First-principles data

We ran r2SCAN on PtGa3 (Cmcm, orthorhombic) and found that its single-crystal elastic constant C11 is 127 GPa, its single-crystal elastic constant C12 is 110 GPa, its single-crystal elastic constant C13 is 95.7 GPa, its single-crystal elastic constant C22 is 246 GPa, its single-crystal elastic constant C23 is 64.7 GPa and its single-crystal elastic constant C33 is 163 GPa.
We ran r2SCAN on VRuRh2 (P4/mmm, tetragonal) and found that its single-crystal elastic constant C11 is 428 GPa, its single-crystal elastic constant C12 is 234 GPa, its single-crystal elastic constant C13 is 203 GPa, its single-crystal elastic constant C33 is 453 GPa, its single-crystal elastic constant C44 is 214 GPa and its single-crystal elastic constant C66 is 232 GPa.